| Formula | Space group | Case | Theory | Surface energy [J/m2] |
|---|---|---|---|---|
| Ir3Rh(1 1 1) surface | Pm-3m | 17.6 Å slab | r2SCAN meta-GGA | 2.48 |
| Y2Mo2Ge2C | C2/m | (100) surface, 4.6 Å film | DFT (PBEsol) | 2.44 |